Simulation summary

r²SCAN+D3(BJ) run on ScNaO2 (R-3m, #166) finished: electron effective mass m* = 0.52 m_e
rev-vdW-DF2 run on ZrIn2Cl6 (R-3, #148), cell parameters taken from In2ZrBr6 finished: electron effective mass m* = 2.37 m_e
r²SCAN+rVV10 run on WSnO4 (P213) finished: electron effective mass m* = 4.29 m_e
GGA-PBEsol run on ordered Zr0.75Ti0.25O2 (P-43m, #215), 2.5 GPa finished: electron effective mass m* = 2.50 m_e
r²SCAN run on RhBa3C3N3 (P6_3/m, #176), uniaxially strained by +1.6% along [11-20], zero transverse strain finished: electron effective mass m* = 0.73 m_e
HSE06+D3 run on Kr (Im-3m, #229), 2 GPa finished: electron effective mass m* = 0.41 m_e; vs experiment: Kr (solid, Fm-3m) at ambient pressure: electron mass = 0.5 m_e (from Wannier series of methyl iodide impurity, impurity absorption spectra)
r²SCAN+D3(BJ) run on IrNaS2 (P-3m1, #164) finished: electron effective mass m* = 0.41 m_e
HSE06+D3 run on Ge2H4O2SSe (Pc) finished: electron effective mass m* = 0.69 m_e
rVV10 run on C8H10N2O6 (P1, #1) (remark: doubtful) finished: electron effective mass m* = 4.94 m_e
HSE run on CdCaPH (P6_3mc, #186), -1% biaxial strain parallel to (0001) finished: electron effective mass m* = 0.44 m_e
r²SCAN run on LuCsO2 (R-3m, #166) finished: electron effective mass m* = 0.43 m_e
r²SCAN run on HfO2 (Pbcn, #60), -0.75% [001] uniaxial strain finished: electron effective mass m* = 1.00 m_e
HSE run on SnCu2SeS2 (Cc, #9) finished: electron effective mass m* = 0.10 m_e
HSE06+D3(BJ) run on C13H6F4O4Se (P2_12_12_1, #19) (remark: doubtful) finished: electron effective mass m* = 6.65 m_e
GGA-PBEsol run on ZnBa2SO6 (R-3m, #166) finished: electron effective mass m* = 0.35 m_e
r²SCAN+D4 run on C14H8N2Se3 (Pca21), at 8 GPa finished: electron effective mass m* = 1.81 m_e